Calculations on zincblende Si$_{0.5}$Ge$_{0.5}$ (+2.4% biaxial strain in the (110) plane) with Tersoff (force field) yield a ΔE vs. the undeformed cell of 13.87 meV per atom and a ⟨σ$_{∥}$⟩ (tension positive) of 4.188 GPa.
With r²SCAN, we obtain for Cs$_{2}$GeP$_{2}$ (Ibam) (-3.6% biaxial strain in the (100) plane, other dimensions held) a ΔE vs. the undeformed cell of 19.05 meV per atom and a ⟨σ$_{∥}$⟩ (tension positive) of -2.646 GPa.
Calculations on gold (Fm$\bar{3}$m) (+2% uniaxial strain along [110]) with vdW-DF3-opt2 (remark: doubtful) yield a ΔE vs. the undeformed cell of 1.359 meV per atom.
With LDA, we obtain for Zn3SSeTe (Cm) (+2.25% shear strain between [001] and [010]) a ΔE vs. the undeformed cell of 1.487 meV per atom and a shear stress of 0.948 GPa.
With GGA-PBEsol, we obtain for Br$_{6}$MgSn (R$\bar{3}$) (-3% biaxial strain in the (0001) plane) a ΔE vs. the undeformed cell of 6.825 meV per atom and a ⟨σ$_{∥}$⟩ (tension positive) of -1.442 GPa.
Calculations on InAl2NP2 (Imm2) (+3% biaxial strain in the (001) plane, other dimensions held) with GGA-PBEsol yield a ΔE vs. the undeformed cell of 20.69 meV per atom and a ⟨σ$_{∥}$⟩ (tension positive) of 5.832 GPa.
Calculations on InLiSSe (I2$_{1}$2$_{1}$2$_{1}$) (+3% uniaxial strain along [100]) with PET-MAD-S 1.6 (machine-learned potential) yield a ΔE vs. the undeformed cell of 1.925 meV per atom and an axial stress under uniaxial loading (tensile positive) of 0.871 GPa.
Calculations on silver aluminum oxide (P6$_{3}$/mmc) (+2% biaxial strain in the (0001) plane, other dimensions held) with PET-OMAD-S (machine-learned potential) yield a ΔE vs. the undeformed cell of 9.844 meV per atom and a ⟨σ$_{∥}$⟩ (tension positive) of 6.843 GPa.
With PET-OMat-S (machine-learned potential), we obtain for sodium yttrium oxide (P6$_{3}$/mmc) (+1% uniaxial strain along [11-20]) a ΔE vs. the undeformed cell of 0.815 meV per atom and an axial stress under uniaxial loading (tensile positive) of 1.828 GPa.
With MS1, we obtain for thortveitite (Sc2Si2O7) (C2/m) (+2.4% biaxial strain in the (001) plane) a ΔE vs. the undeformed cell of 9.534 meV per atom and a ⟨σ$_{∥}$⟩ (tension positive) of 5.626 GPa.
Calculations on As$_{8}$Ga$_{9}$N (P31m) (+1.6% biaxial strain in the (10-10) plane) with PET-MAD-S 1.6+D3(BJ) (machine-learned potential) yield a ΔE vs. the undeformed cell of 5.097 meV per atom and a ⟨σ$_{∥}$⟩ (tension positive) of 2.411 GPa.
Calculations on CuPt-ordered Ga$_{0.5}$Al$_{0.5}$As (-1.5% biaxial strain in the (0001) plane) with GGA-PBEsol yield a ΔE vs. the undeformed cell of 5.546 meV per atom and a ⟨σ$_{∥}$⟩ (tension positive) of -2.520 GPa.
Calculations on Cd$_{2}$MgO$_{3}$SZn (Pm) (+1.6% uniaxial strain along [010]) with SevenNet-0 (machine-learned potential) yield a ΔE vs. the undeformed cell of 0.913 meV per atom and an axial stress under uniaxial loading (tensile positive) of 1.110 GPa.
Calculations on NaIn2I3 (Immm) (-1.5% biaxial strain in the (010) plane) with LDA yield a ΔE vs. the undeformed cell of 3.057 meV per atom and a ⟨σ$_{∥}$⟩ (tension positive) of -0.965 GPa.
With GGA-PBEsol, we obtain for rock-salt MgSe (Fm-3m) (-3% uniaxial strain along [111], other dimensions held) a ΔE vs. the undeformed cell of 8.135 meV per atom and an axial stress under uniaxial loading (tensile positive) of -3.850 GPa.
Calculations on Pb2MgSnTe4 (R3m) (-2% biaxial strain in the (11-20) plane) with LDA yield a ΔE vs. the undeformed cell of 7.256 meV per atom and a ⟨σ$_{∥}$⟩ (tension positive) of -1.968 GPa.